HSE06 on r2SCAN geometries gives an In atom (bonded to 5 O; 3.61 Å from the defect) at an O vacancy holding one H (charge +1; as H on metal; the missing O was bonded to 1 In and 2 Ga; nearest metals Ga at 1.8 Å, Ga at 2.2 Å, In at 2.5 Å, Ga at 2.8 Å and In at 3.6 Å) in amorphous In-Ga oxide (In:Ga = 1:1) (remark: such values missed their lab check, which had only other elements; a learned potential made the glass) a ¹¹⁵In NQCC (C_Q) of 176 MHz.
HSE06 on r2SCAN geometries predicts that an In atom (bonded to 6 O at 2.12 to 2.28 Å) in amorphous indium zinc oxide with an atomic In:Zn ratio of 5:1 (defect-free, melt-quenched sample 2) (remark: such values missed their lab check, which had only other elements; a learned potential made the glass) has a ¹¹⁵In NQCC (C_Q) of 204 MHz.
r2SCAN predicts that an In atom (bonded to 6 O; 4.00 Å from the defect) at an O vacancy holding one H (charge -1; as H on metal; the missing O was bonded to 1 In, 1 Ga and 2 Zn; nearest metals Zn at 1.7 Å, Ga at 2.0 Å, Zn at 2.3 Å, In at 2.5 Å and Zn at 3.2 Å) in amorphous InGaZnO4 of low density (4.75 g/cm³) (remark: such values missed their lab check, which had only other elements; a learned potential made the glass; it may ionize in a larger cell; metals trap two of the electrons, and in HSE06 such forms are almost never as stable as charge +1) has a ¹¹⁵In NQCC (C_Q) of -203 MHz and a quadrupole asymmetry parameter η of 0.67.
HSE06 on r2SCAN geometries gives an In atom (bonded to 6 O; 3.49 Å from the defect) at an O vacancy (charge 0; the missing O was bonded to 3 In; nearest metals In at 1.6 Å, In at 2.0 Å, In at 2.2 Å, Ga at 3.0 Å and Zn at 3.2 Å) in amorphous InGaZnO_x (In/Ga/Zn molar ratio 4/2/3) (remark: such values missed their lab check, which had only other elements; a learned potential made the glass) a ¹¹⁵In NQCC (C_Q) of -220 MHz.
HSE06 on r2SCAN geometries predicts that an In atom (bonded to 5 O; to 6 O without the defect; 2.29 Å from the defect) at an O vacancy (charge +2; the missing O was bonded to 4 In; nearest metals In at 2.3 Å, In at 2.3 Å, In at 2.5 Å, In at 3.0 Å and In at 3.2 Å) in amorphous indium gallium oxide with an atomic In:Ga ratio of 3:1 (remark: such values missed their lab check, which had only other elements; a learned potential made the glass; includes a lasting rearrangement of the glass) has a ¹¹⁵In NQCC (C_Q) of 166 MHz.
r2SCAN predicts that an In atom (bonded to 6 O; 3.94 Å from the defect) at interstitial H (charge +1; as a hydroxyl; nearest metals Zn at 2.4 Å, Zn at 2.4 Å, In at 2.6 Å, Zn at 2.8 Å and Zn at 2.9 Å) in amorphous InGaZnO_x (In/Ga/Zn molar ratio 3/1/1) (remark: such values missed their lab check, which had only other elements; a learned potential made the glass) has a ¹¹⁵In NQCC (C_Q) of 182 MHz and a quadrupole asymmetry parameter η of 0.56.
HSE06 on r2SCAN geometries gives an In atom (bonded to 4 O and 1 H; to 5 O without the defect; 2.00 Å from the defect) at an O vacancy holding one H (charge -1; as H on metal; the missing O was bonded to 2 In and 2 Zn; nearest metals Zn at 1.9 Å, In at 2.1 Å, In at 2.1 Å, Zn at 2.5 Å and In at 3.2 Å) in amorphous In-Ga-Zn oxide (In:Ga:Zn = 5:1:6) (remark: such values missed their lab check, which had only other elements; a learned potential made the glass; it may ionize in a larger cell; metals trap two of the electrons, and in HSE06 such forms are almost never as stable as charge +1) a ¹¹⁵In NQCC (C_Q) of -265 MHz.
HSE06 on r2SCAN geometries gives an In atom (bonded to 5 O at 2.02 to 2.56 Å) in amorphous indium zinc oxide with an atomic In:Zn ratio of 1:3 (defect-free, melt-quenched sample 4) (remark: such values missed their lab check, which had only other elements; a learned potential made the glass) a ¹¹⁵In NQCC (C_Q) of -265 MHz.
r2SCAN gives an In atom (bonded to 6 O at 2.15 to 2.27 Å) in amorphous InGaZnO_x (In/Ga/Zn molar ratio 2/1/1) (defect-free, melt-quenched sample 7) (remark: such values missed their lab check, which had only other elements; a learned potential made the glass) a ¹¹⁵In NQCC (C_Q) of -141 MHz and a quadrupole asymmetry parameter η of 0.49.
HSE06 on r2SCAN geometries predicts that an In atom (neighbours O at 2.03, 2.24, 2.25 and 2.28 Å; H at 1.74 Å; nearest metal Zn at 2.99 Å; 1.74 Å from the defect) at interstitial H (charge -1; as H on metal; nearest metals In at 1.7 Å, Zn at 2.4 Å, Zn at 2.4 Å, Zn at 2.5 Å and In at 2.8 Å) in amorphous InGaZnO_x (In/Ga/Zn molar ratio 3/1/2) (remark: such values missed their lab check, which had only other elements; a learned potential made the glass; usually not the lowest form at this charge) has a ¹¹⁵In NQCC (C_Q) of -439 MHz and a quadrupole asymmetry parameter η of 0.35.
r2SCAN with semicore states gives an In atom (bonded to 5 O at 2.04 to 2.28 Å) in amorphous In-Ga-Zn oxide (In:Ga:Zn = 2:1:3) (defect-free, quenched sample 1) (remark: such values missed their lab check, which had only other elements; a learned potential made the glass) a ¹¹⁵In NQCC (C_Q) of -227 MHz.
LAK on r2SCAN geometries predicts that an In atom (bonded to 5 O; 3.43 Å from the defect) at interstitial H (charge +1; as a hydroxyl; nearest metals In at 2.5 Å, In at 2.6 Å, In at 2.7 Å, In at 2.9 Å and In at 3.1 Å) in amorphous InGaZnO_x (In/Ga/Zn molar ratio 10/1/1) (remark: such values missed their lab check, which had only other elements; a learned potential made the glass; includes a lasting rearrangement of the glass; the sign means little, as η is near 1) has a ¹¹⁵In NQCC (C_Q) of 353 MHz.
r2SCAN gives an In atom (bonded to 5 O; 2.95 Å from the defect) at an O vacancy holding two H (charge 0; as two H on metals; the missing O was bonded to 1 In and 3 Zn; nearest metals Zn at 1.8 Å, In at 2.1 Å, Zn at 2.1 Å, Zn at 2.6 Å and Zn at 3.5 Å) in amorphous InGaZnO_x (In/Ga/Zn molar ratio 1/1/2) (remark: such values missed their lab check, which had only other elements; a learned potential made the glass) a ¹¹⁵In NQCC (C_Q) of 245 MHz and a quadrupole asymmetry parameter η of 0.64.
HSE06 on r2SCAN geometries gives an In atom (bonded to 6 O; 3.79 Å from the defect) at an O vacancy holding one H (charge -1; as H on metal; the missing O was bonded to 2 In and 2 Ga; nearest metals In at 2.0 Å, In at 2.3 Å, Ga at 2.3 Å, Ga at 2.3 Å and In at 2.9 Å) in amorphous InGaZnO_x (In/Ga/Zn molar ratio 3/2/1) (remark: such values missed their lab check, which had only other elements; a learned potential made the glass; it may ionize in a larger cell; metals trap two of the electrons, and in HSE06 such forms are almost never as stable as charge +1) a ¹¹⁵In NQCC (C_Q) of 225 MHz.
LAK on r2SCAN geometries gives an In atom (bonded to 6 O; 3.96 Å from the defect) at interstitial H (charge -1; as H on metal; nearest metals Zn at 1.7 Å, In at 1.9 Å, Zn at 2.5 Å, Zn at 3.2 Å and In at 3.3 Å) in amorphous indium zinc oxide with an atomic In:Zn ratio of 1:1 (remark: such values missed their lab check, which had only other elements; a learned potential made the glass; usually not the lowest form at this charge) a ¹¹⁵In NQCC (C_Q) of -158 MHz.
r2SCAN gives an In atom (bonded to 6 O; to 5 O without the defect; 2.62 Å from the defect) at interstitial H (charge +1; as a hydroxyl; nearest metals Ga at 2.5 Å, Ga at 2.5 Å, In at 2.6 Å, Ga at 2.9 Å and Ga at 3.3 Å) in amorphous InGaZnO_x (In/Ga/Zn molar ratio 1/2/1) (remark: such values missed their lab check, which had only other elements; a learned potential made the glass) a ¹¹⁵In NQCC (C_Q) of -178 MHz and a quadrupole asymmetry parameter η of 0.74.
LAK on r2SCAN geometries gives an In atom (bonded to 5 O; 3.25 Å from the defect) at interstitial H (charge +1; as a hydroxyl; nearest metals Zn at 2.3 Å, Ga at 2.4 Å, Ga at 2.7 Å, Zn at 2.8 Å and Zn at 3.2 Å) in amorphous InGaZnO_x (In/Ga/Zn molar ratio 1/1/4) (remark: such values missed their lab check, which had only other elements; a learned potential made the glass; includes a lasting rearrangement of the glass) a ¹¹⁵In NQCC (C_Q) of 282 MHz.
HSE06 on r2SCAN geometries gives an In atom (bonded to 5 O at 2.10 to 2.14 Å) in amorphous In-Ga-Zn oxide (In:Ga:Zn = 5:1:3) (defect-free, quenched sample 3) (remark: such values missed their lab check, which had only other elements; a learned potential made the glass) a ¹¹⁵In NQCC (C_Q) of 181 MHz.
r2SCAN gives an In atom (bonded to 5 O; 3.71 Å from the defect) at interstitial H (charge -1; as a hydroxyl; nearest metals Zn at 2.2 Å, In at 2.4 Å, In at 2.6 Å, Ga at 2.7 Å and Zn at 3.2 Å) in amorphous InGaZnO_x (In/Ga/Zn molar ratio 4/1/1) (remark: such values missed their lab check, which had only other elements; a learned potential made the glass; the structure isn't a minimum in HSE06; metals trap two of the electrons, and in HSE06 such forms are almost never as stable as charge +1; includes a lasting rearrangement of the glass) a ¹¹⁵In NQCC (C_Q) of -68 MHz and a quadrupole asymmetry parameter η of 0.77.
HSE06 on r2SCAN geometries predicts that an In atom (bonded to 5 O and 1 H; to 5 O without the defect; 2.03 Å from the defect) at interstitial H (charge -1; as H on metal; nearest metals In at 1.9 Å, In at 2.0 Å, In at 2.8 Å, In at 3.1 Å and In at 3.4 Å) in amorphous InGaZnO_x (In/Ga/Zn molar ratio 2/2/1) (remark: such values missed their lab check, which had only other elements; a learned potential made the glass; usually not the lowest form at this charge) has a ¹¹⁵In NQCC (C_Q) of -171 MHz.
HSE06 on r2SCAN geometries predicts that an In atom (bonded to 5 O; 2.54 Å from the defect) at an O vacancy (charge +2; the missing O was bonded to 3 In; nearest metals In at 2.1 Å, In at 2.5 Å, In at 3.3 Å, In at 3.4 Å and In at 3.5 Å) in In2O3 in the amorphous phase (remark: such values missed their lab check, which had only other elements; a learned potential made the glass; includes a lasting rearrangement of the glass) has a ¹¹⁵In NQCC (C_Q) of 371 MHz.
LAK on r2SCAN geometries predicts that an In atom (neighbours O at 2.07, 2.13, 2.19, 2.20 and 2.25 Å; H at 1.85 Å; nearest metal In at 3.13 Å; 1.85 Å from the defect) at interstitial H (charge -1; as H on metal; nearest metals In at 1.9 Å, Ga at 2.4 Å, In at 2.6 Å, Ga at 2.9 Å and In at 3.0 Å) in amorphous indium gallium oxide with an atomic In:Ga ratio of 2:1 (remark: such values missed their lab check, which had only other elements; a learned potential made the glass; usually not the lowest form at this charge) has a ¹¹⁵In NQCC (C_Q) of -121 MHz and a quadrupole asymmetry parameter η of 0.53.
HSE06 on r2SCAN geometries gives an In atom (bonded to 6 O; 3.58 Å from the defect) at an O vacancy (charge 0; the missing O was bonded to 1 In, 1 Ga and 1 Zn; nearest metals Ga at 1.5 Å, Zn at 1.6 Å, In at 2.2 Å, Zn at 3.3 Å and Zn at 3.4 Å) in amorphous InGaZnO_x (In/Ga/Zn molar ratio 2/1/2) (remark: such values missed their lab check, which had only other elements; a learned potential made the glass) a ¹¹⁵In NQCC (C_Q) of -203 MHz.
LAK on r2SCAN geometries gives an In atom (bonded to 6 O; 2.82 Å from the defect) at interstitial H (charge -1; as a hydroxyl; nearest metals In at 2.6 Å, In at 2.8 Å, Ga at 2.9 Å, Ga at 3.0 Å and Ga at 3.4 Å) in amorphous indium gallium oxide with an atomic In:Ga ratio of 1:2 (remark: such values missed their lab check, which had only other elements; a learned potential made the glass; metals trap two of the electrons, and in HSE06 such forms are almost never as stable as charge +1) a ¹¹⁵In NQCC (C_Q) of 165 MHz.